Simulation summary

Crystal; Theory; B-N distance (new bond in the first product) [Å]; B-N Mayer bond order (new bond in the first product); Hirshfeld charge on the B in the first product [e]; Si-Cl distance (new bond in the second product) [Å]; Si-Cl Mayer bond order (new bond in the second product); Hirshfeld charge on the Si in the second product [e]
gas-phase ligand transfer BCl3 + Si(CH3)3N(CH3)2 → BCl2N(CH3)2 + SiCl(CH3)3; ωB97X-D3(BJ); 1.39; 1.48; 0.16; 2.08; 1.09; 0.39